Calculated properties

crystal & symmetry & system & functional & cell length a [angstrom] & c lattice constant [angstrom] & density [g/cc] & average distance from each atom to its closest neighbor [angstrom] & min. Ga–1NN distance [angstrom] & first-shell Ga bond distance (max.) [angstrom] \\
\hline
GaAl5P5As & P3m1 & -2.4% biaxial strain in the (0001) plane & hybrid DFT (HSE06) & 3.798 & 19.33 & 2.988 & 2.347 & 2.341 & 2.446 \\